DFT results

Compound & Symmetry & Case & Method & Result \\
\hline
HgZnS2 & P3m1 & - & DFT-LDA & average volume per atom 22 A^3/atom \\
ordered GaSe0.75S0.25 & P3m1, #156 & under +1.2% shear between [11-20] and [0001] & rev-vdW-DF2 & CBM effective mass 0.13 m0 \\